## BaSrTi₂O₆ (Fm-3m)
rigid-ion Morse (force field) results
remark: doubtful
ΔE relative to the Pmm2 configuration: 5.664 meV per atom

## Ba2HfTiO6 (P4/mmm)
PBE results
remark: doubtful: it includes the strain energy of another functional's geometry
ΔE relative to the Pmm2 configuration: 6.808 meV per atom